First-principles data

crystal	space group	system	functional	E_surf [J m-2]
Hg8Cd3TiTe12	P1	(110) surface	r²SCAN+rVV10	0.31
L12 Fe₃Ga(100) surface	Pm3̄m	-	r2SCAN	2.22
tetragonal FeSi₂(111) surface	-	-	r2SCAN	1.94
magnesium mercury cadmium sulfide (Mg₇HgCd₁₆S₂₄)	Pm	(111̄) face	r2SCAN	0.47